{"compound": "Ca3Al2Si3O12", "space_group": "Ia-3d", "method": "r²SCANh", "theoretical band gap [eV]": 6.85}